First-principles data

At the PBE level, a neutral vacant P site (Va(P)) in ordered GaP0.5As0.5 (P-4m2, No. 115) (32-atom cell) (remark: doubtful) shows a total spin magnetic moment of the cell of 0.334 μB and a max. atomic spin moment m_s of 0.041 μB.

According to PBEsol, Hf2N4VZr (Cmmm, No. 65) has a volume of 10.9 Å³ per atom.